Formula	Symmetry	Case	Theory	Heat of solution of Sc [eV]	Heat of solution of Sc at saturation [eV]	Change of volume by one atom of Sc [Å³]
AlC3Ta4 MAX phase	-	isolated Sc impurity	DFT-r2SCAN	-2.42	-0.29	-0.1
monoclinic C3N4Zr8	#12	isolated Sc impurity	DFT-r2SCAN	-0.67	0.35	-1.2
orthorhombic CGaTi3	#63	isolated Sc impurity	DFT-PBEsol	0.05	0.38	4.6
triclinic N8Zr7	#2	isolated Sc impurity	DFT-r2SCAN	-3.39	0.16	-1.5
tetragonal Si2Zr3	#127	isolated Sc impurity	DFT-r2SCAN	-0.47	0.09	0.2
β-SiZr	-	isolated Sc impurity	DFT-r2SCAN	-1.74	-0.01	0.3
tetragonal NTa2Zr	#129	isolated Sc impurity	DFT-r2SCAN	-1.01	0.34	-0.8
monoclinic Hf6N5	#12	isolated Sc impurity	DFT-r2SCAN	-1.17	-0.03	-0.4
tetragonal Hf4N4Ta	#87	isolated Sc impurity	DFT-r2SCAN	-1.19	0.25	-0.7
CsCl-type RuSi	-	isolated Sc impurity	DFT-r2SCAN	-2.40	-0.05	5.4